1. MnZn [Pm-3m], Ni substituting for Mn, 25% Ni: DFT (LDA) mean density of states in a window of roughly ±0.4 eV centred on EF 0.642 states/eV per atom, spin polarization ratio near the Fermi energy -48.69 %, net spin magnetization integrated over the cell 7.953 μB, max. atomic spin moment ms 2.696 μB
2. CdCl2, atomically thin sheet: HSE06@PBE calculated width of the largest electronic gap close to EF 5.289 eV, calculated E_LUMO − E_HOMO 5.289 eV